First-principles data

Q: What does r2SCAN meta-GGA give for a neutral missing selenium atom in rhombohedral As2Ba2Mg2Se (R-3m) (at the Se-rich extreme)?
A: The defect formation energy is 4.92 eV.

Task: estimate the r2SCAN meta-GGA result for a neutral missing oxygen atom in rhombohedral Ag3LiO12Ta4 (R3c) (at the O-rich extreme).
Answer: defect formation energy 4.93 eV

Task: estimate the r2SCAN meta-GGA result for a neutral C vacancy in Zr4AlC2 (P63/mmc) (C-rich).
Answer: defect formation energy 3.24 eV

Q: What does r2SCAN meta-GGA give for a neutral missing oxygen atom in tetragonal O3SZn4 (I-42m) (at the O-rich extreme)?
A: The defect formation energy is 4.13 eV.

Task: estimate the r2SCAN meta-GGA result for a neutral Co vacancy in MnCoNiSi (F-43m) (Co-rich).
Answer: defect formation energy 0.18 eV

Q: What does HSE06 hybrid DFT give for a neutral O vacancy in AgTaSiO5 (C2/c) (O-rich)?
A: The defect formation energy is 4.63 eV.

Q: What does r2SCAN meta-GGA give for a neutral Al vacancy in Ba7CuAl17Se32 (P1) (Al-rich)?
A: The defect formation energy is 0.26 eV.

Q: What does r2SCAN meta-GGA give for a neutral missing oxygen atom in orthorhombic O7PdPr2Sn (Imma) (at the O-rich extreme)?
A: The defect formation energy is 2.19 eV.

Q: What does r2SCANh give for a neutral missing ruthenium atom in rhombohedral Be2H6Ru (R-3) (at the Ru-rich extreme)?
A: The defect formation energy is 2.54 eV.

Q: What does r2SCAN meta-GGA give for a neutral missing niobium atom in monoclinic HfNb2O12Y4 (C2/m) (at the Nb-rich extreme)?
A: The defect formation energy is 3.17 eV.

Task: estimate the r2SCAN+U result for a neutral missing oxygen atom in trigonal Cs9Fe2K3O24W4 (P-3m1) (at the O-rich extreme).
Answer: defect formation energy 0.97 eV

Q: What does r2SCAN meta-GGA give for a neutral missing oxygen atom in rhombohedral MoO6Sr3 (R-3) (at the O-rich extreme)?
A: The defect formation energy is 5.19 eV.

Q: What does r2SCAN meta-GGA give for a neutral missing aluminum atom in orthorhombic Al4N3Sc6 (Cmcm) (at the Al-rich extreme)?
A: The defect formation energy is 0.43 eV.

Q: What does r2SCAN meta-GGA give for a neutral missing iron atom in fct iron platinum (at the Fe-rich extreme)?
A: The defect formation energy is 1.49 eV.

Q: What does r2SCAN meta-GGA give for a neutral missing zinc atom in cubic Al4Cu6Se16Zn7 (I-43m) (at the Zn-rich extreme)?
A: The defect formation energy is -0.04 eV.

Task: estimate the r2SCAN+rVV10 result for a neutral Te vacancy in Ba6Sr3In2As6Te3 (Aem2) (Te-rich).
Answer: defect formation energy 4.15 eV

Task: estimate the r2SCAN meta-GGA result for a neutral missing oxygen atom in monoclinic AlAsO10Y4 (Cc) (at the O-rich extreme).
Answer: defect formation energy 2.59 eV

Task: estimate the r2SCAN meta-GGA result for a neutral missing oxygen atom in monoclinic O4PbZr (P2_1) (at the O-rich extreme).
Answer: defect formation energy 2.03 eV

Task: estimate the r2SCAN+U result for a neutral missing vanadium atom in monoclinic vanadium(II) phosphate (P2_1/c) (at the V-rich extreme).
Answer: defect formation energy 1.68 eV

Task: estimate the r2SCAN meta-GGA result for a neutral missing oxygen atom in rhombohedral AlBiO3 (R-3) (at the O-rich extreme).
Answer: defect formation energy 4.42 eV

Q: What does r2SCAN meta-GGA give for a neutral missing aluminum atom in rhombohedral Al3C3Y (R3m) (at the Al-rich extreme)?
A: The defect formation energy is 5.47 eV.

Task: estimate the r2SCAN meta-GGA result for a neutral missing copper atom in tetragonal Cd2CuInS4 (I-42m) (at the Cu-rich extreme).
Answer: defect formation energy 0.90 eV

Task: estimate the r2SCAN+rVV10 result for a neutral Ag vacancy in K4Ag2Se (I-42d) (Ag-rich).
Answer: defect formation energy -0.36 eV

Task: estimate the r2SCAN+rVV10 result for a neutral Se vacancy in Ca3PbSe4 (I4/mmm) (Se-rich).
Answer: defect formation energy 4.06 eV

Q: What does r2SCAN+rVV10 give for a neutral Ag vacancy in AgMgInSe3 (Cm) (Ag-rich)?
A: The defect formation energy is 0.70 eV.

Q: What does r2SCAN meta-GGA give for a neutral O vacancy in In2Ge2O7 (Fd-3m) (O-rich)?
A: The defect formation energy is 4.44 eV.

Q: What does r2SCAN meta-GGA give for a neutral missing oxygen atom in monoclinic O6ScTaYb2 (P2_1/c) (at the O-rich extreme)?
A: The defect formation energy is 6.80 eV.

Task: estimate the DFT (PBEsol) result for a neutral missing oxygen atom in rhombohedral HgO14Pb3Ru4 (R-3m) (at the O-rich extreme).
Answer: defect formation energy 0.64 eV

Task: estimate the r2SCAN meta-GGA result for a neutral missing nitrogen atom in tetragonal Li2N2Ti (I4_1/acd) (at the N-rich extreme).
Answer: defect formation energy 4.40 eV

Q: What does r2SCAN meta-GGA give for a neutral missing indium atom in triclinic Ba5HfIn3O18Ta3 (P-1) (at the In-rich extreme)?
A: The defect formation energy is 0.39 eV.

Task: estimate the r2SCAN meta-GGA result for a neutral missing palladium atom in TiNi3-type Pd3Th (at the Pd-rich extreme).
Answer: defect formation energy 1.80 eV

Q: What does r2SCAN meta-GGA give for a neutral N vacancy in MgZrN2 (P3m1) (N-rich)?
A: The defect formation energy is 4.11 eV.